DFT-r2SCAN predicts that LiSe (space group P-1, triclinic) has a volume of 21 Å³/atom.
DFT-PBEsol predicts that HgZn3Se4 (space group P3m1) (remark: doubtful: the gap is so narrow that the bands may be inverted) has an electron effective mass of 0.04 m_e.